Calculated properties

MgHfTiO₅ (#36), (001)-plane biaxial strain: +2.4% / MACE-MPA-0 (machine-learned potential) / average volume per atom: 13 Å³ per atom
NbTe₃ (#11) / TM / calculated band gap Eg: 0.0 eV
In₃P₂Sb (#157) / PET-OMAD-S (machine-learned potential) / formation enthalpy: -0.1 eV per atom
CsPdC₂N₂Br (#139) / WC / calculated direct gap Eg,dir: 1.326 eV
Si₇C₆Ge (#160), P = 1 GPa / r2SCAN+rVV10 (remark: doubtful: the cell's symmetry or starting geometry may have kept it from a lower structure) / average volume per atom: 12 Å³ per atom
Li₂HgSiSe₄ (#31) / PET-OMAD-S (machine-learned potential) / formation enthalpy: -0.7 eV per atom
VNb2CN2 (P-3m1) / r2SCAN (remark: doubtful: a missing or small moment may come from starting with too little spin, or none) / mass per unit volume: 7.476 g/cm^3 / average nearest-neighbour interatomic distance: 2.145 angstrom / length of lattice vector a: 3.073 angstrom / cell length c: 7.514 angstrom / average distance from the V site to its 6 nearest neighbors: 2.108 angstrom
MnRuRhGa (#160) / MACE-MPA-0 (machine-learned potential) / average volume per atom: 14 Å³ per atom